Simulation summary

According to r²SCAN+rVV10, the etch step (*O)2SiCl2 + Cl2(g) → (*O)SiCl3 + *OCl (Cl2 breaking the Si-O back bond; once the site has reacted with 1 HCl) on α-cristobalite SiO2(101) with 4.9 single silanols per nm² (1.63 nm² cell) has a zero-point correction to the activation barrier (from the adsorbed state) of -0.01 eV, a zero-point correction to the transition-state energy (relative to the separated reactants) of 0.01 eV, a zero-point correction to the adsorption energy before reaction of 0.02 eV and a zero-point correction to the reaction energy (from the separated reactants to the product) of 0.02 eV.
At the LAK on r²SCAN geometries level, an O atom (bonded to 3 In and 1 Ga; 3.16 Å from the defect) at interstitial H (charge +1; as a hydroxyl; nearest metals Zn at 2.3 Å, In at 2.4 Å, Ga at 2.6 Å, In at 2.6 Å and Ga at 2.8 Å) in non-crystalline In–Ga–Zn oxide with [In]:[Ga]:[Zn] = 1:2:1 (remark: such values missed their lab check; a learned potential made the glass) shows a quadrupole coupling C_Q of ¹⁷O of -2.06 MHz.
At the PBE0-D3(BJ)/SMD//B3LYP-D4 level, the aqueous cleavage of the Al-P bond of AlCl2(H2O)-PH2 (a cluster model of AlP) by water (3 further explicit waters, in pure water, hydrolysis) (remark: this method missed its lab check; includes the metal's uptake of water; the metal may hold too few waters) shows a Gibbs energy of the reactant complex relative to the separated reactants (25 °C) of -17.1 kJ/mol, a Gibbs energy of the first transition state relative to the separated reactants (H transfer, 25 °C) of 12.0 kJ/mol, a Gibbs energy of the intermediate relative to the separated reactants (with the bond whole and no new group other than water on the metal, 25 °C) of -51.9 kJ/mol, a Gibbs energy of the second transition state relative to the separated reactants (Al-P breaks, 25 °C) of -54.8 kJ/mol and a Gibbs energy of the product complex relative to the separated reactants (25 °C) of -83.4 kJ/mol.
At the DD-PBE0 on HSE06 geometries level, a pair made of a titanium atom occupying a hafnium lattice site and a missing silicon atom in zircon-type HfSiO4 (charge -1, spin 1/2, about C2v symmetry, nucleus: Ti with 6 O at 1.75 to 2.37 Å, part of the defect, 3.43 Å from the atom with the most spin) (remark: transition-metal guests' couplings missed their lab check) shows an isotropic ⁴⁷Ti hyperfine coupling a of 0.01 MHz and an axial ⁴⁷Ti hyperfine coupling b (A∥ = a + 2b) of -0.08 MHz.